Simulation summary

Formula & Method & Surface energy [J/m²] \\
\hline
Heusler Co$_2$TaGa(211) & r²SCAN+rVV10 & 3.2 \\